Simulation summary

At the DFT (LDA) level, substitutional Cd on the Al site (Cd$_{Al}$) (site 1 of 4) in Ti$_{5}$Mo$_{3}$Al$_{4}$N$_{4}$ [P3m1] (with 25% cadmium) shows an electronic density of states near the Fermi level (within about 0.4 eV) of 0.600 states/eV per atom.
According to DFT (r2SCAN), a neutral Y-on-In antisite (Y$_{In}$) in Y$_{2}$ScInO [P4/mmm] (supercell size: 30 atoms) has an electronic density of states near the Fermi level (within about 0.4 eV) of 0.729 states/eV per atom.
According to DFT-PBEsol, substitutional N on the C site (N$_{C}$) in V$_{4}$ZnGeC$_{2}$ [P$\bar{6}$m2] (substituted fraction x = 1/8) has an electronic density of states near the Fermi level (within about 0.4 eV) of 0.648 states/eV per atom.
At the vdW-DF-cx level, a neutral vanadium-on-La antisite in lanthanum vanadite (LaVO$_{3}$) [R$\bar{3}$c] (supercell size: 30 atoms) (remark: not the ground state) shows an electronic density of states near the Fermi level (within about 0.4 eV) of 0.495 states/eV per atom, a spin polarization P close to the Fermi level of 90.31 %, a total spin magnetic moment of the cell of 13.95 μB and a maximum spin magnetic moment on a single atom of 2.358 μB.
According to DFT (r2SCAN), substitutional Fe on the Co site (Fe$_{Co}$) (12-fold site) in La$_{2}$YCo$_{9}$ [C2/m] (substituted fraction x = 1/27) has an electronic density of states near the Fermi level (within about 0.4 eV) of 0.851 states/eV per atom, a spin polarization P close to the Fermi level of -47.43 %, a total spin magnetic moment of the cell of 36.87 μB and a maximum spin magnetic moment on a single atom of 2.655 μB.
At the r2SCAN+SOC level, a neutral Mg-on-Pd antisite (site 3 of 5) in MgZr3Pd12 [P4/mmm] (32-atom cell) shows an electronic density of states near the Fermi level (within about 0.4 eV) of 0.173 states/eV per atom.
At the DFT (r2SCAN) level, a neutral missing Cl atom (V$_{Cl}$) in americium(III) chloride (AmCl$_{3}$) [P6$_{3}$/m] (supercell size: 24 atoms) (remark: doubtful) shows an electronic density of states near the Fermi level (within about 0.4 eV) of 0.494 states/eV per atom and a spin polarization P close to the Fermi level of 100 %.
According to DFT (r2SCAN), a neutral missing C atom (Va$_{C}$) (next to 5 Ta and 1 Ti) in Ta$_{3}$TiVC$_{5}$ [I4mm] (supercell size: 50 atoms) has an electronic density of states near the Fermi level (within about 0.4 eV) of 0.377 states/eV per atom.
At the hybrid DFT (HSE06) level, Mn2Pd5Sb [Pbam] shows an electronic density of states near the Fermi level (within about 0.4 eV) of 0.282 states/eV per atom and a maximum spin magnetic moment on a single atom of 4.477 μB.
At the MS0 level, a neutral Y-on-Mg antisite (site 1 of 2) in Mg2Y3 [P4/mmm] (40-atom cell) shows an electronic density of states near the Fermi level (within about 0.4 eV) of 1.165 states/eV per atom.
According to HSEsol, La$_{4}$PtPd$_{3}$ [Pmm2] has an electronic density of states near the Fermi level (within about 0.4 eV) of 0.643 states/eV per atom.
According to DFT-PBEsol, a neutral missing Hf atom (V$_{Hf}$) (15-fold site) in Hf$_{4}$Al$_{3}$ [Cmmm] (supercell size: 28 atoms) has an electronic density of states near the Fermi level (within about 0.4 eV) of 0.640 states/eV per atom.